a mean-field microkinetic model on optB88-vdW//rev-vdW-DF2 (worse than guessing on published processes) predicts that thermal ALD of Rh on Rh(111) from [RhCl(PF3)2]2, then Zn(C2H5)2 (doses: 10 Pa for 2 s then 100 Pa for 10 s, with 5 s purges) (remark: this model missed its lab check; saturation is unsure, as dense layers rebuild the surface; no growth of Rh, with solid C favoured; that may be false, as this functional puts deposition too far uphill) has a net Rh growth per cycle (100 °C) of 0.00 atoms/nm².